## AuPb3 on 3C-SiC(110)
r²SCAN with HSE06 band edges results
remark: this method failed its lab check
n-type barrier height: 0.61 eV
p-type barrier height: 1.61 eV

## tetragonal CuAl$_{2}$(110)/orthorhombic PbO(100) Schottky contact
r²SCAN+rVV10 with HSE06 band edges results
remark: this method failed a lab check: a barrier's change between two metals on one substrate
n-type barrier height: 0.41 eV
p-type barrier height: 2.49 eV

## P41212 Ti5Si4(101) on Fm-3m Li3Sb(110)
r²SCAN+rVV10 with HSE06 band edges results
remark: this method failed a lab check: a barrier's change between two metals on one substrate
n-type barrier height: 0.25 eV
p-type barrier height: 0.78 eV

## cubic TiC(100)/cubic GeTe(100) Schottky contact
r²SCAN+rVV10 with HSE06 band edges results
remark: this method failed a lab check: a barrier's change between two metals on one substrate
n-type barrier height: 0.59 eV
p-type barrier height: -0.30 eV

## S substituting for Si at the Ti$_{5}$Si$_{3}$(0001)/Si(111) interface, 1.95×10¹⁴ cm⁻²
HSE06 hybrid DFT results
remark: another sort of site lies lower; a lone dopant may differ; an idealized interface; the same calculation in r2SCAN failed its lab check
Schottky barrier height for electrons: 0.61 eV
hole barrier height: 0.55 eV

## monoclinic CuAl(11$\bar{2}$)/SiO$_{2}$(100) (I$\bar{4}$2d) Schottky contact
r²SCAN+rVV10 with HSE06 band edges results
remark: this method failed a lab check: a barrier's change between two metals on one substrate
n-type barrier height: 3.06 eV
p-type barrier height: 4.77 eV

## Al$_{0.8}$La$_{0.2}$O$_{1.5}$ on a GaN substrate
r²SCAN with hybrid band edges results
remark: a learned potential made the glass; this method failed a lab check: barrier for electrons
electron tunneling barrier: 2.337 eV

## Pb–Cd$_{2}$SeTe(001) interface
r²SCAN with HSE06 band edges results
remark: this method failed a lab check: a barrier's change between two contacts on one III–V crystal; this method failed a lab check: a barrier's change between two nitrides or other such compounds on Si or Ge
n-type barrier height: -0.05 eV
p-type barrier height: 1.15 eV

## P63/mmc PtSn(10-11) on F-43m SiC(110)
r²SCAN+rVV10 with HSE06 band edges results
remark: this method failed a lab check: a barrier's change between two metals on one substrate
n-type barrier height: 0.96 eV
p-type barrier height: 1.26 eV

## tetragonal Mo$_{2}$N(100)/cubic K$_{2}$Se(110) Schottky contact
r²SCAN+rVV10 with HSE06 band edges results
remark: this method failed a lab check: a barrier's change between two metals on one substrate
n-type barrier height: 0.25 eV
p-type barrier height: 2.71 eV

## cubic AuZn(110)/skutterudite IrAs$_{3}$(110) Schottky contact
r²SCAN+rVV10 with HSE06 band edges results
remark: this method failed a lab check: a barrier's change between two metals on one substrate
n-type barrier height: 1.06 eV
p-type barrier height: -0.33 eV

## Ni2Si on InAlP2(110)
r²SCAN with HSE06 band edges results
remark: this method failed a lab check: a barrier's change between two contacts on one III–V crystal; this method failed a lab check: a barrier's change between two nitrides or other such compounds on Si or Ge
n-type barrier height: 1.08 eV
p-type barrier height: 1.15 eV

## rock-salt NbN(100)/C-type Lu$_{2}$Si$_{2}$O$_{7}$(110) Schottky contact
r²SCAN+rVV10 with HSE06 band edges results
remark: this method failed a lab check: a barrier's change between two metals on one substrate
n-type barrier height: 1.88 eV
p-type barrier height: 4.84 eV

## PdBi$_{2}$–ZnO(0001) interface
r²SCAN with HSE06 band edges results
remark: this method failed its lab check
n-type barrier height: -0.52 eV
p-type barrier height: 3.02 eV

## YPt$_{2}$–F-terminated diamond(111) interface
r²SCAN with HSE06 band edges results
remark: this method failed its lab check
n-type barrier height: 0.28 eV
p-type barrier height: 5.01 eV

## hexagonal WC(11$\bar{2}$0)/tetragonal KAlF$_{4}$(001) Schottky contact
r²SCAN+rVV10 with HSE06 band edges results
remark: this method failed a lab check: a barrier's change between two metals on one substrate
n-type barrier height: 4.70 eV
p-type barrier height: 4.99 eV